- Pb4C3Ge [No. 38], uniaxial [001] strain of +2%, laterally clamped: DFT-PBEsol average nearest-neighbor distance ⟨d_NN⟩ 2.367 angstrom, d_min(Ge–first shell) 2.616 angstrom, distance from Ge to its farthest first-shell neighbor 2.623 angstrom
- AlIn2Ga3As6 [No. 8], strained +1.2% in shear between [001] and [010]: DFT-PBEsol average nearest-neighbor distance ⟨d_NN⟩ 2.475 angstrom, d_min(As–first shell) 2.423 angstrom, distance from As to its farthest first-shell neighbor 2.618 angstrom
- W3MnCo4P4 [No. 6], +1.6% equibiaxial strain in (010), other strain components zero: DFT-PBEsol average nearest-neighbor distance ⟨d_NN⟩ 2.282 angstrom, d_min(Mn–first shell) 2.396 angstrom, distance from Mn to its farthest first-shell neighbor 2.552 angstrom
- Ga6N3P2As [P3m1], +2.4% biaxial strain in the (0001) plane, other dimensions held: DFT-r2SCAN average nearest-neighbor distance ⟨d_NN⟩ 2.110 angstrom, d_min(As–first shell) 2.359 angstrom, distance from As to its farthest first-shell neighbor 2.485 angstrom
- Y2Sc4InN7 [No. 8], uniaxial [100] strain of -2.25%, laterally clamped: DFT (LDA) average nearest-neighbor distance ⟨d_NN⟩ 2.205 angstrom, d_min(Sc–first shell) 2.160 angstrom, distance from Sc to its farthest first-shell neighbor 2.295 angstrom
- SiGe [Amm2], on the lattice of SiSn: DFT-PBE average nearest-neighbor distance ⟨d_NN⟩ 2.613 angstrom, mean Ge-site bond distance (CN = 4) 2.641 angstrom
- LuCu2In [No. 225], lattice fixed to that of LuAu2In: DFT-PBEsol average nearest-neighbor distance ⟨d_NN⟩ 2.943 angstrom, mean Cu-site bond distance (CN = 8) 2.943 angstrom
- HfSTe, ultrathin sheet: DFT-PBEsol average nearest-neighbor distance ⟨d_NN⟩ 2.647 angstrom, thickness d from the bottommost to the topmost atom 3.388 angstrom, cell parameter a 3.642 angstrom, mean Hf-site bond distance (CN = 6) 2.711 angstrom
- Au2CuSn3 [Cmc21], +2% biaxial strain in the (001) plane, other dimensions held: DFT-PBE average nearest-neighbor distance ⟨d_NN⟩ 2.781 angstrom, d_min(Au–first shell) 2.721 angstrom, distance from Au to its farthest first-shell neighbor 3.061 angstrom
- NbW3Se4Te4 [No. 6], strained +3% in shear between [010] and [100]: PBE+D3(BJ) average nearest-neighbor distance ⟨d_NN⟩ 2.607 angstrom, d_min(Te–first shell) 2.714 angstrom, distance from Te to its farthest first-shell neighbor 2.769 angstrom
- Cd2AuAg [No. 225], lattice fixed to that of Mg2AuAg: DFT (LDA) average nearest-neighbor distance ⟨d_NN⟩ 2.790 angstrom, mean Cd-site bond distance (CN = 8) 2.790 angstrom
- AgCrS2 [No. 160], uniaxial [1-100] strain of +1.5%, laterally clamped: DFT-PBEsol average nearest-neighbor distance ⟨d_NN⟩ 2.382 angstrom, d_min(S–first shell) 2.361 angstrom, distance from S to its farthest first-shell neighbor 2.662 angstrom
- ScSi2NbO8 [No. 119], lattice fixed to that of LuSi2NbO8: DFT-PBEsol average nearest-neighbor distance ⟨d_NN⟩ 1.720 angstrom, mean Sc-site bond distance (CN = 8) 2.215 angstrom
- ZnGa2As2 [No. 65], lattice fixed to that of MgGa2As2: DFT-r2SCAN average nearest-neighbor distance ⟨d_NN⟩ 2.694 angstrom, mean Zn-site bond distance (CN = 6) 2.753 angstrom
- GaAl4P2Sb3 [No. 160], -2.25% equibiaxial strain in (10-10), other strain components zero: DFT-PBEsol average nearest-neighbor distance ⟨d_NN⟩ 2.460 angstrom, d_min(P–first shell) 2.338 angstrom, distance from P to its farthest first-shell neighbor 2.464 angstrom
- NaAg [No. 227], lattice fixed to that of NaIn: DFT-PBE average nearest-neighbor distance ⟨d_NN⟩ 3.233 angstrom, mean Ag-site bond distance (CN = 8) 3.233 angstrom
- Al2AsBi [P3m1], on the lattice of Al2AsSb: DFT (LDA) average nearest-neighbor distance ⟨d_NN⟩ 2.509 angstrom, mean Bi-site bond distance (CN = 4) 2.632 angstrom
- TiMoN2 [No. 123], lattice fixed to that of TiNbN2: DFT-PBEsol average nearest-neighbor distance ⟨d_NN⟩ 2.146 angstrom, mean Mo-site bond distance (CN = 6) 2.151 angstrom
- MgHg2ZnSe4 [No. 25], lattice fixed to that of MgHg2ZnS4: DFT-PBEsol average nearest-neighbor distance ⟨d_NN⟩ 2.443 angstrom, mean Se-site bond distance (CN = 4) 2.468 angstrom
- PtS2, ultrathin sheet, biaxially strained in plane by +4.8%: DFT-PBE average nearest-neighbor distance ⟨d_NN⟩ 2.441 angstrom, thickness d from the bottommost to the topmost atom 2.271 angstrom, d_min(Pt–first shell) 2.441 angstrom, distance from Pt to its farthest first-shell neighbor 2.441 angstrom
- In3Ga2AlN6 [No. 8], strained +1.2% in shear between [001] and [010]: DFT-PBE average nearest-neighbor distance ⟨d_NN⟩ 2.012 angstrom, d_min(Al–first shell) 1.920 angstrom, distance from Al to its farthest first-shell neighbor 1.990 angstrom
- YTaO4 [No. 65], lattice fixed to that of ScTaO4: DFT-PBE average nearest-neighbor distance ⟨d_NN⟩ 1.982 angstrom, mean Y-site bond distance (CN = 6) 2.160 angstrom
- VZrS2Te2 [No. 187], lattice fixed to that of WZrS2Te2: rVV10 average nearest-neighbor distance ⟨d_NN⟩ 2.716 angstrom, mean V-site bond distance (CN = 6) 2.436 angstrom
- TaVSe2S2, ultrathin sheet: DFT-PBEsol average nearest-neighbor distance ⟨d_NN⟩ 2.417 angstrom, thickness d from the bottommost to the topmost atom 3.154 angstrom, cell parameter a 3.317 angstrom, b lattice parameter 5.746 angstrom, mean V-site bond distance (CN = 6) 2.431 angstrom